Calculated properties

formula	system	functional	remark	k_B T² d ln k_des/dT for the gaseous product at 250 °C [eV]	250 °C desorption rate constant of the gaseous product, as log10(k/s⁻¹)
amorphous HfO2 film surface with an areal OH density of 6.7/nm²	reaction O-H* + InCp → O-In* + CpH (InCp = (cyclopentadienyl)indium), 10 Pa gas pressure, 1.19 nm² cell	transition-state theory on ωB97M-V//r²SCAN+rVV10	not checked against measurements; one patch of a glass that a learned potential made	0.36	12.5